Computed values

* Be2Ge2As3P [C2]: r2SCAN net spin moment 0.0 μB per atom
* Ba2Cu2NbF12 [P-1]: r2SCAN+U (remark: the magnetic order is undecided) net spin moment 0.1 μB per atom
* CrVO4 [Cmmm]: r2SCAN+U net spin moment 0.5 μB per atom
* Mn3Se2S4 [Pbca]: HSE06 net spin moment 0.0 μB per atom
* LaMg2Ni9 [R-3m]: r2SCAN net spin moment 0.3 μB per atom
* α-AgF2 [Pbca]: r2SCAN net spin moment 0.0 μB per atom